First-principles data

With rev-vdW-DF2, we obtain for CH3CH(CH3)NH2 adsorbed on Al-terminated theta-CuAl2(001) a d(N_ads–Al_surf), shortest of 2.07 Å, a r(C–C) within the adsorbate of 1.52 Å and an adsorbate C–N bond length of 1.50 Å.
With rev-vdW-DF2, we obtain for Ni(iPr-amd)2 adsorbed on Al/Ni-terminated NiAl(110) precovered with 12.2 Al per nm² (1.64 nm² cell, iPr-amd: N,N'-diisopropylacetamidinate) a d(N_ads–Al_surf), shortest of 2.04 Å, a longest C-C bond length in the adsorbate of 1.54 Å, a longest intra-adsorbate Ni-N bond length of 2.03 Å and a longest intra-adsorbate C-N bond length of 1.50 Å.
With rev-vdW-DF2, we obtain for NH3 adsorbed on the clean Al(111) surface (undissociated, 0.91 molecules/nm²) a length of the shortest adsorbate-to-surface N-Al bond of 2.11 Å.
Calculations on N2 on amorphous Al2O3 (7.2 F per nm²) (undissociated, 0.90 molecules/nm²) with r2SCAN+rVV10 (remark: one small patch, and a learned potential made the glass; the surface is metastable, as it has a lower form) yield a length of the shortest adsorbate-to-surface N-Al bond of 2.23 Å and a largest change in N-N bond length on adsorption of -0.002 Å.
Calculations on adsorbed NH on Al-terminated Al3Ta(110) with rev-vdW-DF2 yield a d(N_ads–Al_surf), shortest of 1.86 Å, a d(N_ads–Ta_surf), shortest of 2.38 Å and an adsorbate N–H bond length of 1.02 Å.